Compound	Space group	Method	V/N [Å³ per atom]
CrTiCN	Pmmm, no. 47	PET-OMat-S (machine-learned potential)	9.5
TeMoO6	P4/mmm	PBE	13.8
MnFe3Pt2Co2	Pmmm	r2SCAN+rVV10	12.9
P3Sb	Pm, no. 6	LDA	19.8